DFT results

Bi<sub>2</sub>InO<sub>4</sub>F (space group #12); HSE06+BSE; optical reflectivity at a wavelength of 589 nm 18.78 %; refractive index n (λ = 589 nm) 2.530
FeBi<sub>2</sub>O<sub>6</sub> (space group #58); DFT-r2SCAN; optical reflectivity at a wavelength of 589 nm 23.28 %; refractive index n (λ = 589 nm) 2.328; imaginary part of the refractive index at 589 nm 1.031; refractive index n (λ = 193 nm) 1.803; imaginary part of the refractive index at 193 nm 1.197